Calculated properties

HSE06 ΔSCF on r2SCAN+rVV10 geometries predicts that an F atom (bonded to Al; accepting 2 H bonds from O) of intact adsorbed AlMe2F on hydroxylated α-cristobalite SiO₂(101) (single silanols, 4.9 OH/nm²) (adsorbed at a surface density of 0.61 × 10¹⁴ per cm²) (remark: its lab check passed, but had no case like this) has a core-level F 1s binding energy (from the vacuum level of the adsorbate-free surface, calibrated to one measured line) of 691.06 eV. HSE06 ΔSCF on r2SCAN+rVV10 geometries gives a surface F atom (bonded to 2 Al; level with the surface's top heavy atom; one of 21 alike) of fluorinated α-Al2O3(0001), with 15.3 bridging F per nm² (remark: its lab check passed, but had no case like this) a core-level F 1s binding energy (from the vacuum level, calibrated to one measured line) of 692.93 eV.